Computed values

Compound	Space group	Functional	Result	experiment
TmHIBr	No. 160	r2SCAN+rVV10 shifted to the HSE06 gap	refractive index n (λ → ∞) 2.22; ion-clamped dielectric constant 4.94; n at 589 nm 2.31; long-wavelength birefringence 0.053; birefringence value (Δn) at λ = 589 nm 0.068; Abbe number 20	-
Cd$_2$GeP$_4$	No. 62	r2SCAN shifted to the HSE06 gap	refractive index n (λ → ∞) 3.25; ion-clamped dielectric constant 10.5; n at 589 nm 3.66; long-wavelength birefringence 0.154; birefringence value (Δn) at λ = 589 nm 0.590; optical absorption edge at 1 μm⁻¹ (direct transitions only) 1.65 eV	-
MgPtCl6	C2/m	r2SCAN+rVV10 shifted to the HSE06 gap	refractive index n (λ → ∞) 2.10; ion-clamped dielectric constant 4.40; n at 589 nm 2.22; long-wavelength birefringence 0.085; birefringence value (Δn) at λ = 589 nm 0.107; optical absorption edge at 1 μm⁻¹ (direct transitions only) 3.05 eV	-
CaCu$_2$F$_{12}$ (calcium copper fluoride)	No. 115	r2SCAN+rVV10 shifted to the HSE06 gap	refractive index n (λ → ∞) 2.17; ion-clamped dielectric constant 4.70; n at 589 nm 2.56; long-wavelength birefringence 0.066; birefringence value (Δn) at λ = 589 nm 0.174; optical absorption edge at 1 μm⁻¹ (direct transitions only) 2.37 eV	-
AgBiSBr$_2$	No. 63	r2SCAN+rVV10 shifted to the HSE06 gap	refractive index n (λ → ∞) 2.73; ion-clamped dielectric constant 7.44; n at 589 nm 3.06; long-wavelength birefringence 0.117; birefringence value (Δn) at λ = 589 nm 0.163; optical absorption edge at 1 μm⁻¹ (direct transitions only) 1.99 eV	-
potassium scandium diphosphate (KScP$_2$O$_7$)	No. 14	r2SCAN shifted to the HSE06 gap	refractive index n (λ → ∞) 1.59; ion-clamped dielectric constant 2.52; n at 589 nm 1.60; long-wavelength birefringence 0.024; birefringence value (Δn) at λ = 589 nm 0.026; Abbe number 66	-
HgZnS$_2$ (mercury zinc sulfide)	No. 8	r2SCAN shifted to the HSE06 gap	refractive index n (λ → ∞) 2.55; ion-clamped dielectric constant 6.53; n at 589 nm 2.78; long-wavelength birefringence 0.058; birefringence value (Δn) at λ = 589 nm 0.132; optical absorption edge at 1 μm⁻¹ (direct transitions only) 1.60 eV	-
Li3Ag(NO3)4	R32	r2SCAN shifted to the HSE06 gap	refractive index n (λ → ∞) 1.72; ion-clamped dielectric constant 2.96; n at 589 nm 1.75; long-wavelength birefringence 0.360; birefringence value (Δn) at λ = 589 nm 0.392; Abbe number 29	-
InPuCl$_5$ (indium plutonium chloride)	No. 15	r2SCAN+rVV10 shifted to the HSE06 gap	refractive index n (λ → ∞) 2.15; ion-clamped dielectric constant 4.62; n at 589 nm 1.99; long-wavelength birefringence 0.146; birefringence value (Δn) at λ = 589 nm 0.074; optical absorption edge at 1 μm⁻¹ (direct transitions only) 1.44 eV	-
KSn$_4$(PO$_4$)$_3$	No. 161	r2SCAN shifted to the HSE06 gap	refractive index n (λ → ∞) 1.82; ion-clamped dielectric constant 3.30; n at 589 nm 1.87; long-wavelength birefringence 0.004; birefringence value (Δn) at λ = 589 nm 0.005; Abbe number 23	-
RbCuMoCl6	C2	r2SCAN+U+rVV10 shifted to the HSE06 gap	refractive index n (λ → ∞) 1.84; ion-clamped dielectric constant 3.39; n at 589 nm 1.93; long-wavelength birefringence 0.126; birefringence value (Δn) at λ = 589 nm 0.583; optical absorption edge at 1 μm⁻¹ (direct transitions only) 1.73 eV	-
MgMnP2O7	P21/c	r2SCAN+U shifted to the HSE06 gap	refractive index n (λ → ∞) 1.64; ion-clamped dielectric constant 2.68; n at 589 nm 1.65; long-wavelength birefringence 0.018; birefringence value (Δn) at λ = 589 nm 0.018; Abbe number 75	-
Tl$_2$AuF$_8$ (thallium gold fluoride)	No. 12	r2SCAN shifted to the HSE06 gap	refractive index n (λ → ∞) 1.82; ion-clamped dielectric constant 3.32; n at 589 nm 1.91; long-wavelength birefringence 0.170; birefringence value (Δn) at λ = 589 nm 0.241; optical absorption edge at 1 μm⁻¹ (direct transitions only) 1.79 eV	-
gallium(II) sulfide (GaS)	No. 12	r2SCAN+rVV10 shifted to the HSE06 gap	refractive index n (λ → ∞) 2.50; ion-clamped dielectric constant 6.26; n at 589 nm 2.65; long-wavelength birefringence 0.086; birefringence value (Δn) at λ = 589 nm 0.086; Abbe number 13	GaS (P63/mmc): refractive index 2.715 (at 633 nm); GaS (hexagonal, P63/mmc): electronic permittivity 6.7 (in the basal plane)
AuAt	No. 12	r2SCAN+rVV10 shifted to the HSE06 gap	refractive index n (λ → ∞) 2.82; ion-clamped dielectric constant 7.95; n at 589 nm 3.25; long-wavelength birefringence 0.170; birefringence value (Δn) at λ = 589 nm 0.482; optical absorption edge at 1 μm⁻¹ (direct transitions only) 1.68 eV	-
CsMnRuCl$_6$ (cesium manganese ruthenium chloride)	No. 149	r2SCAN+U+rVV10 shifted to the HSE06 gap	refractive index n (λ → ∞) 1.79; ion-clamped dielectric constant 3.21; n at 589 nm 2.01; long-wavelength birefringence 0.050; birefringence value (Δn) at λ = 589 nm 0.426; optical absorption edge at 1 μm⁻¹ (direct transitions only) 2.04 eV	-